Task: estimate the DFT (PBE) result for K2TaNbO6 (space group Amm2, No. 38) (-0.75% biaxial strain parallel to (001)).
Answer: calculated minimum direct band gap 2.030 eV